Simulation summary

With rev-vdW-DF2, we obtain for Br4Si (space group I-43m, #217) (at 2 GPa) (remark: doubtful: two programs disagree under rev-vdW-DF2) an electron effective mass of 1.09 m_e. Calculations on BaIn6Sn2 (space group P4/mmm) with DFT (LDA) (remark: doubtful) yield an average DOS within approximately ±0.2 eV of the Fermi level of 0.617 states/eV per atom. With DFT (r2SCAN), we obtain for MnPd4Sc5 (space group P4/mmm, #123) (spins alternating (100) planes) an average DOS within approximately ±0.4 eV of the Fermi level of 0.696 states/eV per atom. With SOGGA11, we obtain for LaMn2O7Sr2 (space group I4mm, #107) (spins alternating (110) planes) (remark: doubtful: it includes the strain energy of another functional's geometry) an energy relative to the FM-initialized state of 67.00 meV per Mn atom. With hybrid DFT (HSE06), we obtain for Co3Pd5 (space group P4/mmm, #123) (-3% biaxial strain in the (001) plane) a net spin moment of 0.98 μB/atom. Calculations on CuF3 (space group C2/m, #12) (+4.5% shear strain between [010] and [001]) with SOGGA11-X (remark: doubtful: the result may have an error that comes from the set-up or the analysis) yield a threshold energy for strong absorption (10 per micrometer) of 6.601 eV, a reflectivity at 589 nm of 5.614 %, a 589 nm refractive index of 1.621, a 193 nm refractive index of 2.232 and a k (193 nm) of 0.006. With DFT-PBEsol, we obtain for Al3IrMo3Pt (space group R3, #146) an average DOS within approximately ±0.4 eV of the Fermi level of 0.819 states/eV per atom. Calculations on NbMo2S3Se3 (space group P3m1) with HSE06+D3(BJ) (remark: doubtful: it includes the strain energy of another functional's geometry) yield a formation energy from the elements of -0.94 eV atom⁻¹. With DFT-PBEsol, we obtain for Li2MnZrSe4 (space group P2/m) (spins ferromagnetic) a cell volume per atom of 19.5 Å3/atom. Calculations on Lu2ScAgO6 (space group P-1) with DFT-PBEsol (remark: doubtful) yield a mh* (harmonic average over directions) of 2.243 m_e. Calculations on Cu2InSn (space group Pmc2_1, #26) with DFT-PBEsol (remark: without LO-TO splitting) yield an ω_max(Γ) of 205 cm⁻¹. With DFT (r2SCAN), we obtain for LaNaO6Ti2 (space group P4/mmm, #123) (-1.6% uniaxial strain along [110]) a mean ε_trans of 0.435 %.